Calculations on CsTa18Nb4S4 in P4/mmm with DFT-r2SCAN yield an enthalpy of formation of -0.34 eV/atom.
Calculations on Mg<sub>16</sub>Cd<sub>7</sub>Sb<sub>2</sub>Te<sub>23</sub> in P1 with HSEsol yield an enthalpy of formation of -0.80 eV/atom.
Calculations on Mo<sub>4</sub>PdAu in P2/m with DFT-r2SCAN yield an enthalpy of formation of 0.03 eV/atom.
Calculations on CsPdPtGe<sub>2</sub> in I-4m2 with DFT-r2SCAN yield an enthalpy of formation of -0.46 eV/atom.
Calculations on Cs<sub>8</sub>Li<sub>5</sub>Cu<sub>3</sub>Te<sub>8</sub> in P-4m2 with HSE06+D3 yield an enthalpy of formation of -1.04 eV/atom.
Calculations on Ti<sub>2</sub>BO in R-3m with DFT-r2SCAN yield an enthalpy of formation of -1.81 eV/atom.
Calculations on Ga2MoO6 in P42/mnm with DFT-r2SCAN yield an enthalpy of formation of -2.01 eV/atom.
Calculations on MgSnO<sub>2</sub>(OH)<sub>2</sub> in Pm with r²SCAN+rVV10 yield an enthalpy of formation of -1.87 eV/atom.